Simulation summary

Task: estimate the r2SCAN on HSE06 geometries result for the phosphorus–vacancy pair in Ge (germanium) (at the experimental lattice constants, 0 charge state, spin-1/2, near-Cs symmetry) (remark: probably depends on the cell's size; sensitive to the k-mesh).
Answer: sum of Ge atomic spin populations 0.99 electrons and sum of P atomic spin populations 0.01 electrons